DFT results

Within PBEsol+DMFT, MnFe3Ni2 (P4mm) is found to have a largest lasting magnetic moment of any d shell in the paramagnetic regime of 3.158 μ_B and a largest instantaneous d-shell moment m_inst of 3.419 μ_B.
Within DFT-r2SCAN, a sheet of NiTeS (#156) (4 layers) (remark: doubtful) is found to have a work function Φ of 4.50 eV.